First-principles data

Rb2Np2S5 (Cmce, No. 64) by r2SCAN+rVV10 => current spin polarization 100 %